Calculated properties

formula	case	theory	quadrupole interaction constant eQV_zz/h for zirconium-91 [MHz]	∫(ρ↑ − ρ↓) dV over the atom's Voronoi cell [electrons]
monoclinic ZrO₂	defect pair of an oxygen vacancy and germanium substituting for zirconium, charge -1, spin 1/2, on the O site with 3 Zr at a mean 2.09 Å, about C1 symmetry, nucleus: Zr with 6 O at 2.03 to 2.19 Å, 3.5 Å from the atom with the most spin	DD-PBE0 on HSE06 geometries	-66.8	0.077